Computed values

1. Ge₂Sb₂Te₅(0001) with a TiC(100) overlayer: r2SCAN+rVV10 with HSE06 band edges (remark: this method failed a lab check: a barrier's change between two metals on one substrate) electron injection barrier 0.158 eV, hole injection barrier 0.174 eV
2. Mg₃P₂(110) with a Cu(110) overlayer: r2SCAN+rVV10 with HSE06 band edges (remark: this method failed a lab check: a barrier's change between two metals on one substrate) electron injection barrier 0.306 eV, hole injection barrier 1.93 eV